{"formula": "zinc-blende SiC", "case": "Pt interstitial, in the lowest form on its migration path", "xc": "r²SCAN", "remark": "not checked against measurements", "lowest principal value of the elastic dipole (positive if it expands the crystal) (charge 0) [eV]": 19.8, "middle principal value of the elastic dipole (positive if it expands the crystal) (charge 0) [eV]": 26.7, "highest principal value of the elastic dipole (positive if it expands the crystal) (charge 0) [eV]": 45.4}
{"formula": "o-HfO2", "sg": "Pca2_1", "case": "complex formed by an O monovacancy and Al substituting for Hf, in its lowest form at each charge", "xc": "HSE06", "remark": "not checked against measurements", "lowest principal value of the elastic dipole (positive if it expands the crystal) (charge +1, Fermi level at the valence band top) [eV]": -7.9, "middle principal value of the elastic dipole (positive if it expands the crystal) (charge +1, Fermi level at the valence band top) [eV]": -0.1, "highest principal value of the elastic dipole (positive if it expands the crystal) (charge +1, Fermi level at the valence band top) [eV]": 6.3}
{"formula": "wurtzite AlN", "sg": "P63mc", "case": "B on Al's site next to Si on Al's site, in its lowest form at each charge", "xc": "DD-r2SCAN", "remark": "not checked against measurements", "lowest principal value of the elastic dipole (positive if it expands the crystal) (charge 0) [eV]": -16.3, "middle principal value of the elastic dipole (positive if it expands the crystal) (charge 0) [eV]": -13.3, "highest principal value of the elastic dipole (positive if it expands the crystal) (charge 0) [eV]": -1.1}
{"formula": "monoclinic ZrO2", "sg": "P21/c", "case": "Ag on Zr's site, in its lowest form at each charge", "xc": "DD-r2SCAN", "remark": "not checked against measurements", "lowest principal value of the elastic dipole (positive if it expands the crystal) (charge -3, Fermi level at the valence band top) [eV]": 7.5, "middle principal value of the elastic dipole (positive if it expands the crystal) (charge -3, Fermi level at the valence band top) [eV]": 14.9, "highest principal value of the elastic dipole (positive if it expands the crystal) (charge -3, Fermi level at the valence band top) [eV]": 24.0}
{"formula": "α-Al2O3", "case": "complex formed by F substituting for O and C substituting for Al, in its lowest form at each charge", "xc": "r²SCAN", "remark": "the supercell may bias an open shell's anisotropy; not checked against measurements", "lowest principal value of the elastic dipole (positive if it expands the crystal) (charge +1, Fermi level at the valence band top) [eV]": -8.5, "middle principal value of the elastic dipole (positive if it expands the crystal) (charge +1, Fermi level at the valence band top) [eV]": -7.3, "highest principal value of the elastic dipole (positive if it expands the crystal) (charge +1, Fermi level at the valence band top) [eV]": 14.6}
{"formula": "beta-Si3N4", "case": "P interstitial, in the lowest form on its migration path", "xc": "HSE06", "remark": "not checked against measurements", "lowest principal value of the elastic dipole (positive if it expands the crystal) (charge -1, Fermi level at the valence band top) [eV]": 4.4, "middle principal value of the elastic dipole (positive if it expands the crystal) (charge -1, Fermi level at the valence band top) [eV]": 8.2, "highest principal value of the elastic dipole (positive if it expands the crystal) (charge -1, Fermi level at the valence band top) [eV]": 9.0}
{"formula": "alpha-quartz SiO2", "sg": "P3221", "case": "Be on Si's site, in its lowest form at each charge", "xc": "HSEsol", "remark": "not checked against measurements", "lowest principal value of the elastic dipole (positive if it expands the crystal) (charge -2, Fermi level at the valence band top) [eV]": -2.5, "middle principal value of the elastic dipole (positive if it expands the crystal) (charge -2, Fermi level at the valence band top) [eV]": -0.1, "highest principal value of the elastic dipole (positive if it expands the crystal) (charge -2, Fermi level at the valence band top) [eV]": 0.5}
{"formula": "beta-Ga2O3", "sg": "C2/m", "case": "Al interstitial, in the lowest form on its migration path", "xc": "r²SCAN", "remark": "a rival form or path lies close; not checked against measurements", "lowest principal value of the elastic dipole (positive if it expands the crystal) (charge +3, Fermi level at the valence band top) [eV]": 6.3, "middle principal value of the elastic dipole (positive if it expands the crystal) (charge +3, Fermi level at the valence band top) [eV]": 14.2, "highest principal value of the elastic dipole (positive if it expands the crystal) (charge +3, Fermi level at the valence band top) [eV]": 20.3}
{"formula": "wurtzite GaN", "sg": "P63mc", "case": "P on N's site next to a vacancy of N, in its lowest form at each charge", "xc": "r²SCAN", "remark": "not checked against measurements", "lowest principal value of the elastic dipole (positive if it expands the crystal) (charge +1, Fermi level at the valence band top) [eV]": 12.6, "middle principal value of the elastic dipole (positive if it expands the crystal) (charge +1, Fermi level at the valence band top) [eV]": 17.7, "highest principal value of the elastic dipole (positive if it expands the crystal) (charge +1, Fermi level at the valence band top) [eV]": 18.7}
{"formula": "diamond cubic Si", "sg": "Fd-3m", "case": "complex formed by a Fe interstitial and a B substitutional, in its lowest form at each charge", "xc": "HSE06", "lowest principal value of the elastic dipole (positive if it expands the crystal) (charge 0) [eV]": -8.6, "middle principal value of the elastic dipole (positive if it expands the crystal) (charge 0) [eV]": -6.8, "highest principal value of the elastic dipole (positive if it expands the crystal) (charge 0) [eV]": -6.8}
{"formula": "InGaZnO4", "sg": "P2/m", "case": "Ag interstitial, with its cations ordered, in the lowest form on its migration path", "xc": "PBEsol", "remark": "a rival form or path lies close; not checked against measurements", "lowest principal value of the elastic dipole (positive if it expands the crystal) (charge +1, Fermi level at the valence band top) [eV]": 17.1, "middle principal value of the elastic dipole (positive if it expands the crystal) (charge +1, Fermi level at the valence band top) [eV]": 17.8, "highest principal value of the elastic dipole (positive if it expands the crystal) (charge +1, Fermi level at the valence band top) [eV]": 30.4}
{"formula": "hafnon (HfSiO4)", "case": "P substituting for Si, in its lowest form at each charge", "xc": "HSE06", "remark": "not checked against measurements", "lowest principal value of the elastic dipole (positive if it expands the crystal) (charge -1, Fermi level at the valence band top) [eV]": 5.1, "middle principal value of the elastic dipole (positive if it expands the crystal) (charge -1, Fermi level at the valence band top) [eV]": 5.7, "highest principal value of the elastic dipole (positive if it expands the crystal) (charge -1, Fermi level at the valence band top) [eV]": 14.0}
{"formula": "C", "sg": "Fd-3m", "case": "O interstitial, in the lowest form on its migration path", "xc": "HSE06", "remark": "the same calculation in r2SCAN missed its lab check", "lowest principal value of the elastic dipole (positive if it expands the crystal) (charge 0) [eV]": 7.1, "middle principal value of the elastic dipole (positive if it expands the crystal) (charge 0) [eV]": 10.3, "highest principal value of the elastic dipole (positive if it expands the crystal) (charge 0) [eV]": 67.3}